According to ωB97X-D3(BJ), the first-order saddle point on the gas-phase addition pathway from RuO<sub>4</sub> + GeH<sub>4</sub> to RuO<sub>2</sub>(GeH<sub>3</sub>O)(OH) (singlet path) has a H···Ge separation in the bond undergoing cleavage of 1.63 Å, a breaking-bond H-Ge MBO of 0.69, a d(H–O) of the forming bond of 1.54 Å, a MBO of the forming H–O bond of 0.17, a d(Ge–O) of the forming bond of 2.53 Å and a MBO of the forming Ge–O bond of 0.18.